Calculated properties

With PBEsol, we obtain for Ga5PAs3Sb (Cm) a CBM effective mass of 0.03 m₀.

Calculations on La7YO12 (Pm) with PBEsol yield a CBM effective mass of 0.82 m₀.

With HSE06, we obtain for Zr3Mn3Ir3Si2Ge (Imm2) (remark: doubtful) a CBM effective mass of 1.05 m₀.

With r²SCAN, we obtain for In2Al3GaAs4Sb2 (P1) a CBM effective mass of 0.08 m₀.